Simulation summary

compound & symmetry & case & functional & remark & result \\
\hline
Mn$_{2}$CuSn & Ama2, #40 & (100) surface plane, 6.4 Å film & DFT-PBEsol & - & DOS near E$_{F}$ (about ±0.2 eV) 0.829 states/eV per atom; spin polarization around the Fermi energy -6.05 %; maximum spin magnetic moment on a single atom 3.165 μ_B \\
TaSn$_{2}$S$_{3}$Se$_{3}$ & Cm, #8 & sheet, 1 layer & PBE+D3(BJ) & - & DOS near E$_{F}$ (about ±0.2 eV) 0.196 states/eV per atom \\
AuNiPdSn & P3m1, #156 & - & DFT-r2SCAN & - & DOS near E$_{F}$ (about ±0.2 eV) 0.464 states/eV per atom; average v$_{F}$ 5.203 10⁵ m/s \\
TiSi & Fm$\bar{3}$m, #225 & (110) surface plane, 7.2 Å film & DFT-PBEsol & - & DOS near E$_{F}$ (about ±0.2 eV) 0.950 states/eV per atom \\
Zr$_{2}$CO & P4/mmm, #123 & - & DFT-PBE & - & DOS near E$_{F}$ (about ±0.2 eV) 0.360 states/eV per atom; average v$_{F}$ 7.479 10⁵ m/s \\
MnS$_{2}$ & Pa$\bar{3}$, #205 & (001) surface plane, 8.2 Å film & DFT-PBE & doubtful & DOS near E$_{F}$ (about ±0.2 eV) 0.404 states/eV per atom; spin polarization around the Fermi energy 8.09 %; maximum spin magnetic moment on a single atom 2.694 μ_B \\
TaNbC$_{2}$ & C2/m, #12 & (100) surface plane, 15.9 Å film & DFT-PBE & - & DOS near E$_{F}$ (about ±0.2 eV) 0.397 states/eV per atom \\
rutile-type RuO$_{2}$ & - & (001) surface plane, 7.7 Å film & PBE+D2 & - & DOS near E$_{F}$ (about ±0.2 eV) 0.490 states/eV per atom \\
NbWS$_{4}$ & Pm, #6 & - & DFT-r2SCAN & - & DOS near E$_{F}$ (about ±0.2 eV) 0.405 states/eV per atom \\
TaNb$_{2}$N$_{3}$ & P$\bar{6}$2m, #189 & (10$\bar{1}$0) surface plane, 8.9 Å film & r2SCAN+rVV10 & - & DOS near E$_{F}$ (about ±0.2 eV) 0.287 states/eV per atom \\
ZrTiSi$_{2}$ & Pmn2$_{1}$, #31 & (110) surface plane, 9.7 Å film & DFT (LDA) & - & DOS near E$_{F}$ (about ±0.2 eV) 0.555 states/eV per atom \\
Sc$_{3}$In & Pm$\bar{3}$m, #221 & (111) surface plane, 10.3 Å film & DFT (LDA) & - & DOS near E$_{F}$ (about ±0.2 eV) 1.801 states/eV per atom \\
L21 VCo$_{2}$Al & - & (110) surface plane, 6.0 Å film & DFT-r2SCAN & doubtful & DOS near E$_{F}$ (about ±0.2 eV) 0.614 states/eV per atom; spin polarization around the Fermi energy -26.68 %; maximum spin magnetic moment on a single atom 1.063 μ_B \\
epsilon-Cu3Sn & Pmmn & (100) surface, 4.2 Å film & DFT (LDA) & - & DOS near E$_{F}$ (about ±0.2 eV) 0.498 states/eV per atom \\
MoGeSi & I4mm, #107 & (110) surface plane, 11.6 Å film & DFT-PBE & - & DOS near E$_{F}$ (about ±0.2 eV) 0.580 states/eV per atom \\
Ni$_{3}$Sn$_{2}$Sb$_{2}$ & C2/m, #12 & (110) surface plane, 11.3 Å film & DFT-r2SCAN & - & DOS near E$_{F}$ (about ±0.2 eV) 0.324 states/eV per atom \\
Ti3NbCN3 & Cm & (010) surface, 7.5 Å film & WC & - & DOS near E$_{F}$ (about ±0.2 eV) 0.460 states/eV per atom \\
Ag & - & (111) surface plane, 9.4 Å film & DFT-PBE & - & DOS near E$_{F}$ (about ±0.2 eV) 0.288 states/eV per atom \\
PdNiGeSi & P2$_{1}$/m, #11 & (010) surface plane, 5.1 Å film & DFT-PBEsol & doubtful & DOS near E$_{F}$ (about ±0.2 eV) 0.414 states/eV per atom \\
Ta$_{2}$W & Fmmm, #69 & (100) surface plane, 9.7 Å film & DFT-PBEsol & - & DOS near E$_{F}$ (about ±0.2 eV) 1.200 states/eV per atom \\
1T-Nb$_{2}$CS$_{2}$ & - & - & optB88-vdW & - & DOS near E$_{F}$ (about ±0.2 eV) 0.271 states/eV per atom \\
VAlO$_{3}$ & R$\bar{3}$, #148 & (0001) surface plane, 18.2 Å film & DFT-PBEsol & - & DOS near E$_{F}$ (about ±0.2 eV) 0.651 states/eV per atom; spin polarization around the Fermi energy 99.67 %; maximum spin magnetic moment on a single atom 1.329 μ_B \\
TiAl$_{4}$ & - & (100) film, about 11 Å thick ({210} on the underlying cubic axes), with Ag for the outermost Al & DFT-PBEsol & - & DOS near E$_{F}$ (about ±0.2 eV) 0.590 states/eV per atom \\
PtNiSi$_{2}$ & P4mm, #99 & (110) surface plane, 9.2 Å film & RPBE & - & DOS near E$_{F}$ (about ±0.2 eV) 0.230 states/eV per atom \\
Mo & - & (001) surface plane, 7.8 Å film & DFT-PBEsol & - & DOS near E$_{F}$ (about ±0.2 eV) 1.382 states/eV per atom \\
TiVO$_{4}$ & I$\bar{4}$m2, #119 & (100) surface plane, 3.8 Å film & DFT (LDA) & - & DOS near E$_{F}$ (about ±0.2 eV) 0.614 states/eV per atom; spin polarization around the Fermi energy 68.82 %; maximum spin magnetic moment on a single atom 0.508 μ_B \\
orthorhombic NiSi & Pnma, #62 & (001) surface plane, 11.0 Å film & DFT-PBE & - & DOS near E$_{F}$ (about ±0.2 eV) 0.374 states/eV per atom \\
C49 HfSi$_{2}$ & Cmcm, #63 & (001) surface plane, 9.1 Å film & BLYP & - & DOS near E$_{F}$ (about ±0.2 eV) 0.357 states/eV per atom \\
MnOF & Pnma, #62 & sheet, 2 layers & DFT (LDA) & - & DOS near E$_{F}$ (about ±0.2 eV) 0.250 states/eV per atom; spin polarization around the Fermi energy 100 %; maximum spin magnetic moment on a single atom 3.951 μ_B \\
Au$_{2}$Ag & P$\bar{3}$m1, #164 & (0001) surface plane, 14.1 Å film & r2SCAN+rVV10 & - & DOS near E$_{F}$ (about ±0.2 eV) 0.261 states/eV per atom \\
TaC & - & (11-20) film, about 8 Å thick, with Nb for the outermost Ta & AM05 & doubtful & DOS near E$_{F}$ (about ±0.2 eV) 0.378 states/eV per atom \\
Ga$_{2}$BAsSb$_{2}$ & Imm2, #44 & - & DFT-PBEsol & - & DOS near E$_{F}$ (about ±0.2 eV) 0.077 states/eV per atom \\